Simulation summary

MgYCuZn [F-43m] by r2SCAN meta-GGA => E_f -0.3 eV atom⁻¹
In3AlSb3As [Cm] by MACE-MPA-0 (machine-learned potential) => E_f -0.2 eV atom⁻¹
AuAlF6 (gold aluminum fluoride) [R-3] by r2SCAN meta-GGA => E_f -2.3 eV atom⁻¹
Zn2CdSe3 [I212121] by DFT-LDA (remark: doubtful: it includes the strain energy of another functional's geometry) => E_f -0.5 eV atom⁻¹